DFT (PBEsol) predicts that YCo2Ge2 [I4/mmm] has a formation energy of -0.66 eV per atom. rev-vdW-DF2 predicts that Ta2ZrS2Se4 [P3m1] has a formation energy of -1.03 eV per atom. DFT-LDA gives PbHgZn2Te4 [P3m1] a formation energy of -0.21 eV per atom. r2SCAN+D3(BJ) gives InPS [C2/m] a formation energy of -0.38 eV per atom. MS1 gives W2GaC [P63/mmc] a formation energy of 0.16 eV per atom. DFT (PBEsol) predicts that Au2PBi [I-42d] has a formation energy of 0.09 eV per atom. DFT (PBEsol) gives In7N2P5 [I-4m2] a formation energy of -0.05 eV per atom. r2SCAN meta-GGA predicts that NbCo3Ge2 [P63/mmc] has a formation energy of -0.23 eV per atom. DFT (PBEsol) predicts that SrCaSnGeSe4 [P1] (remark: doubtful: it relaxed to a cell whose proportions differ from the given one's by over 8%) has a formation energy of -1.13 eV per atom. RPA@r2SCAN predicts that ReB3 [R-3m] has a formation energy of -0.07 eV per atom. RPA@r2SCAN gives HfZrS3Te [P3m1] a formation energy of -1.57 eV per atom. HSE06 hybrid DFT predicts that Ru2NiCuAl6 [Amm2] (remark: doubtful: it includes the strain energy of another functional's geometry) has a formation energy of -0.56 eV per atom. DFT (PBEsol) gives VW3O8 [Pmmn] a formation energy of -2.14 eV per atom. DFT-LDA gives Ni2AgSn [F-43m] (remark: doubtful: it includes the strain energy of another functional's geometry) a formation energy of 0.08 eV per atom. DFT (PBEsol) gives Rh3CuZn4 [Cmcm] a formation energy of -0.36 eV per atom. DFT-LDA predicts that HfZrCuAuSn4 [Pmm2] (remark: doubtful: it includes the strain energy of another functional's geometry) has a formation energy of -0.32 eV per atom. HSE06 hybrid DFT gives La4O3 [I4/mmm] (remark: doubtful: it includes the strain energy of another functional's geometry) a formation energy of -2.46 eV per atom. r2SCAN+D3(BJ) predicts that MoW3SSe7 [P3m1] has a formation energy of -0.69 eV per atom. SOGGA11 gives Lu2Pd5B4 [Fmmm] a formation energy of -0.40 eV per atom. HSE06 hybrid DFT predicts that NaLiInSbS4 [P2/m] has a formation energy of -0.81 eV per atom. PET-OMat-S (machine-learned potential) predicts that AgRhSi2 [P21/m] has a formation energy of -0.24 eV per atom. vdW-DF-cx gives Fe3Ni [Cmmm] a formation energy of 0.02 eV per atom. PET-OMat-S (machine-learned potential) gives Li2BaGeS3Se [Cm] a formation energy of -1.24 eV per atom. r2SCAN meta-GGA gives V2Mn3CoGa2 [R3m] (remark: doubtful) a formation energy of -0.26 eV per atom.